Simulation summary

r2SCAN run on orthorhombic F2I2PdRb2 (Pmm2, #25) finished: calculated electronic band gap = 0.84 eV
HISS run on monoclinic CdPbSe4Sn2 (P2/m, #10), +1.6% biaxial strain in the (001) plane, other dimensions held finished: calculated electronic band gap = 0.00 eV
vdW-DF3-opt1 run on orthorhombic AgAuLaPd (Pmmm, #47) finished: calculated electronic band gap = 0.00 eV
HSE06 run on tetragonal AlMgY2 (P4/mmm, #123), on the lattice of Y2ZnAl finished: calculated electronic band gap = 0.00 eV
r2SCAN run on monoclinic Cl4CsK2Tl (P2/m, #10), +1.6% biaxial strain in the (001) plane finished: calculated electronic band gap = 4.49 eV
HSE06 run on TiRuCu4 (F-43m), on the lattice of TiAgCu4 finished: calculated electronic band gap = 0.00 eV
HSE06 run on tetragonal CaCsP (P4/nmm, #129), +1% biaxial strain in the (001) plane, other dimensions held finished: calculated electronic band gap = 2.37 eV
HSEsol+SOC run on CsKO2Cl (Cm), on the lattice of CsRbO2Cl finished: calculated electronic band gap = 0.00 eV
GW (G0W0@HSE06) run on monoclinic Ca6O2Se3 (C2/m, #12), +1% biaxial strain in the (001) plane, other dimensions held finished: calculated electronic band gap = 1.49 eV
HSE06 run on BaAlGaSe4 (Ama2) finished: calculated electronic band gap = 3.40 eV
r2SCAN run on cubic Ba2NbO6Zr (Fm-3m, #225), at 6 GPa finished: calculated electronic band gap = 0.00 eV
LDA run on tetragonal Br5MoORb2 (I4mm, #107) finished: calculated electronic band gap = 0.27 eV
r2SCAN run on hexagonal AgGaY (P-6m2, #187) finished: calculated electronic band gap = 0.00 eV
rev-vdW-DF2 run on BaCu2As2 (P4/mmm) finished: calculated electronic band gap = 0.00 eV
PBEsol run on monoclinic F4Na2O2W (C2/m, #12) finished: calculated electronic band gap = 2.56 eV
HSE06 run on hexagonal AgCuNa2Te2 (P-6m2, #187) finished: calculated electronic band gap = 1.19 eV